Simulation summary

PBEsol ΔSCF on r2SCAN+rVV10 geometries gives a surface Hf atom (bonded to 7 O, and to O of the adsorbate; 4.6 Å below the adsorbate-free surface's top heavy atom) beside reacted HCOOH (split into CHO2 (on Hf) and H (on O)) on amorphous HfO2 with 6.7 F per nm² (coverage 0.84 per nm²) (remark: its lab check passed, but had no case like this; one small patch, and a learned potential made the glass; the surface is metastable, as it has a lower form; its calibration, in a metal, may not carry over; other products may be lower; less sure for a transition metal in a compound) an EB(Hf 4f7/2) (adsorbate-free surface E_vac = 0, calibrated to one experimental line) of 21.38 eV.